| compound | system | theory | remark | segregation energy from substitutional solution in bulk copper (negative when the solute is bound) [eV] |
|---|---|---|---|---|
| Si-doped Σ19(331)[1-10] symmetric tilt GB of fcc Cu | substituting on the most compressed Cu site, one solute atom per 1.11 nm² | DFT-r2SCAN | this method missed its lab check | 0.01 |